First-principles data

At the MS0 level, CaZnAgGa (F-43m) shows a density of states N(E) averaged over approximately E<sub>F</sub> ± 0.2 eV of 0.388 states/eV per atom and an average Fermi velocity of 8.332 10⁵ m/s. At the HSE06 level, Hf<sub>2</sub>AgIn (P4/mmm, tetragonal) shows a density of states N(E) averaged over approximately E<sub>F</sub> ± 0.2 eV of 0.655 states/eV per atom, an average Fermi velocity of 4.359 10⁵ m/s, a G<sub>VRH</sub> of 43.24 GPa, a Young's modulus (Voigt–Reuss–Hill average) of 114.5 GPa, a second-order elastic constant C<sub>11</sub> of 145.8 GPa and a second-order elastic constant C<sub>12</sub> of 89.53 GPa. According to MN12-SX, C15 TaCr<sub>2</sub> (-2% uniaxial strain along [111]) has a density of states N(E) averaged over approximately E<sub>F</sub> ± 0.2 eV of 0.485 states/eV per atom. At the HSE06 level, Ca<sub>2</sub>AuSn (P4/mmm, tetragonal) shows a density of states N(E) averaged over approximately E<sub>F</sub> ± 0.2 eV of 0.379 states/eV per atom. According to r2SCAN, MgHf<sub>3</sub>N (Pm-3m, cubic) has a density of states N(E) averaged over approximately E<sub>F</sub> ± 0.2 eV of 0.522 states/eV per atom, a free-carrier plasma energy averaged over all directions of 4.152 eV and a ρ<sub>0λ</sub> averaged over transport directions of 13.48 10⁻¹⁶ Ω m². At the HSE06 level, RuTiCN (Amm2, orthorhombic) shows a density of states N(E) averaged over approximately E<sub>F</sub> ± 0.2 eV of 0.254 states/eV per atom. According to r2SCAN, Nb<sub>3</sub>B<sub>2</sub> (P4/mbm, tetragonal) has a density of states N(E) averaged over approximately E<sub>F</sub> ± 0.2 eV of 0.268 states/eV per atom. According to vdW-DF3-opt1, InAl<sub>3</sub>N<sub>3</sub>P (P3m1, trigonal) has a density of states N(E) averaged over approximately E<sub>F</sub> ± 0.2 eV of 0.083 states/eV per atom. At the PBEsol level, MoAl2Cu (Pmmm) shows a density of states N(E) averaged over approximately E<sub>F</sub> ± 0.2 eV of 0.544 states/eV per atom, an average Fermi velocity of 5.094 10⁵ m/s, a G<sub>VRH</sub> of 61.56 GPa, a Young's modulus (Voigt–Reuss–Hill average) of 163.0 GPa, a free-carrier plasma energy averaged over all directions of 5.659 eV and a ρ<sub>0λ</sub> averaged over transport directions of 8.950 10⁻¹⁶ Ω m². At the HSE06 level, ScAg<sub>4</sub>Al (F-43m, cubic) (remark: doubtful) shows a density of states N(E) averaged over approximately E<sub>F</sub> ± 0.2 eV of 0.159 states/eV per atom. According to rMS-RPBEl, NbCu<sub>2</sub> (I4/mmm, tetragonal) (on the lattice of NbPt2) has a density of states N(E) averaged over approximately E<sub>F</sub> ± 0.2 eV of 1.022 states/eV per atom and an average Fermi velocity of 2.860 10⁵ m/s. According to LDA, YCuZn (Cmcm, orthorhombic) (on the lattice of YPdZn) has a density of states N(E) averaged over approximately E<sub>F</sub> ± 0.2 eV of 0.687 states/eV per atom. According to r2SCAN+SOC, PbSi<sub>6</sub>C (P3m1, trigonal) has a density of states N(E) averaged over approximately E<sub>F</sub> ± 0.2 eV of 0.214 states/eV per atom. At the HSE06 level, NbPt<sub>2</sub>Se<sub>4</sub>Te<sub>2</sub> (C2/m, monoclinic) shows a density of states N(E) averaged over approximately E<sub>F</sub> ± 0.2 eV of 0.697 states/eV per atom. According to r2SCAN, Sb<sub>2</sub>B<sub>3</sub>P<sub>4</sub>As (R3m, rhombohedral) has a density of states N(E) averaged over approximately E<sub>F</sub> ± 0.2 eV of 0.255 states/eV per atom. At the rMS-RPBEl level, L10 AuCu (P4/mmm, tetragonal) (-1% uniaxial strain along [100]) shows a density of states N(E) averaged over approximately E<sub>F</sub> ± 0.2 eV of 0.267 states/eV per atom, an average Fermi velocity of 9.867 10⁵ m/s, a total energy per atom referenced to zero strain of 0.691 meV per atom and a longitudinal stress in uniaxial tension (+) or compression (−) of -1.298 GPa. At the LDA level, ScZrIr<sub>2</sub> (P4/mmm, tetragonal) shows a density of states N(E) averaged over approximately E<sub>F</sub> ± 0.2 eV of 0.518 states/eV per atom and an average Fermi velocity of 4.796 10⁵ m/s. At the LDA level, ZrGe (Cmcm, orthorhombic) (+3% biaxial strain in the (001) plane, other dimensions held) shows a density of states N(E) averaged over approximately E<sub>F</sub> ± 0.2 eV of 0.372 states/eV per atom, an average Fermi velocity of 4.189 10⁵ m/s, a total energy per atom referenced to zero strain of 30.44 meV per atom and an average of the two in-plane principal stresses (tension taken as positive) of 8.552 GPa. According to WC, Cu<sub>2</sub>HgPbS<sub>4</sub> (I-42m, tetragonal) (at 1 GPa) has a density of states N(E) averaged over approximately E<sub>F</sub> ± 0.2 eV of 0.256 states/eV per atom. According to PBEsol+D3, CaMgLaGa (F-43m) has a density of states N(E) averaged over approximately E<sub>F</sub> ± 0.2 eV of 0.570 states/eV per atom and an average Fermi velocity of 3.516 10⁵ m/s. According to MGGAC, infinite-layer SrCuO2 (P4/mmm) (+1.2% uniaxial strain along [110]) has a density of states N(E) averaged over approximately E<sub>F</sub> ± 0.2 eV of 0.180 states/eV per atom and an average Fermi velocity of 6.696 10⁵ m/s. At the HSE06 level, Nb<sub>3</sub>Rh (Pm-3n, cubic) (+1.5% biaxial strain in the (001) plane) shows a density of states N(E) averaged over approximately E<sub>F</sub> ± 0.2 eV of 0.401 states/eV per atom, a total energy per atom referenced to zero strain of 11.03 meV per atom and an average of the two in-plane principal stresses (tension taken as positive) of 6.782 GPa. At the PBEsol level, Gd3ScO (Pm-3m) (remark: not the ground state) shows a density of states N(E) averaged over approximately E<sub>F</sub> ± 0.2 eV of 1.020 states/eV per atom, a spin polarisation of the electronic states near the Fermi level of -28.69 %, a G<sub>VRH</sub> of 39.78 GPa, a Young's modulus (Voigt–Reuss–Hill average) of 100.1 GPa, a second-order elastic constant C<sub>11</sub> of 107.8 GPa and a second-order elastic constant C<sub>12</sub> of 49.74 GPa. According to PBEsol, Ag3CuNi2Sn2 (Amm2) has a density of states N(E) averaged over approximately E<sub>F</sub> ± 0.2 eV of 0.466 states/eV per atom, a G<sub>VRH</sub> of 35.93 GPa, a Young's modulus (Voigt–Reuss–Hill average) of 98.48 GPa, a Voigt-Reuss-Hill Poisson ratio ν<sub>VRH</sub> of 0.370, a polycrystalline longitudinal sound velocity of 4.199 km/s and a polycrystalline shear wave velocity of 1.904 km/s. According to HSE06, Ta<sub>2</sub>Nb<sub>7</sub> (C2/m, monoclinic) (-2% biaxial strain in the (100) plane) has a density of states N(E) averaged over approximately E<sub>F</sub> ± 0.2 eV of 1.159 states/eV per atom, a total energy per atom referenced to zero strain of 7.862 meV per atom and an average of the two in-plane principal stresses (tension taken as positive) of -3.164 GPa. At the PBEsol level, PtPd<sub>2</sub>Al (P4/mmm, tetragonal) (on the lattice of PtPd2In) shows a density of states N(E) averaged over approximately E<sub>F</sub> ± 0.2 eV of 0.847 states/eV per atom and an average Fermi velocity of 3.408 10⁵ m/s. According to optB86b-vdW, Mn<sub>3</sub>Mo (Immm, orthorhombic) has a density of states N(E) averaged over approximately E<sub>F</sub> ± 0.2 eV of 1.328 states/eV per atom, an average Fermi velocity of 2.536 10⁵ m/s, a spin polarisation of the electronic states near the Fermi level of 43.62 % and a maximum spin magnetic moment on a single atom of 1.523 Bohr magnetons. According to WC, TiNb2Mo3 (Cmmm) has a density of states N(E) averaged over approximately E<sub>F</sub> ± 0.2 eV of 0.919 states/eV per atom. At the BEEF-vdW level, La<sub>2</sub>InCu (Fm-3m, cubic) shows a density of states N(E) averaged over approximately E<sub>F</sub> ± 0.2 eV of 1.119 states/eV per atom, an average Fermi velocity of 2.382 10⁵ m/s, a G<sub>VRH</sub> of 14.47 GPa, a Young's modulus (Voigt–Reuss–Hill average) of 39.40 GPa, a second-order elastic constant C<sub>11</sub> of 61.42 GPa and a second-order elastic constant C<sub>12</sub> of 40.19 GPa. At the LDA level, Sc2RuIn (P4/mmm) shows a density of states N(E) averaged over approximately E<sub>F</sub> ± 0.2 eV of 0.371 states/eV per atom and an average Fermi velocity of 5.629 10⁵ m/s. At the r2SCAN+rVV10 level, FePd<sub>2</sub>Rh (I-4m2, tetragonal) (at 4 GPa) shows a density of states N(E) averaged over approximately E<sub>F</sub> ± 0.2 eV of 0.913 states/eV per atom, an average Fermi velocity of 2.971 10⁵ m/s, a spin polarisation of the electronic states near the Fermi level of -34.18 % and a maximum spin magnetic moment on a single atom of 3.409 Bohr magnetons. At the PBEsol+SOC level, MnPd<sub>2</sub>Cu (Fm-3m, cubic) shows a density of states N(E) averaged over approximately E<sub>F</sub> ± 0.2 eV of 0.264 states/eV per atom, a maximum spin magnetic moment on a single atom of 3.875 Bohr magnetons and a highest atom-resolved orbital moment m<sub>L</sub> in absolute value of 0.012 Bohr magnetons.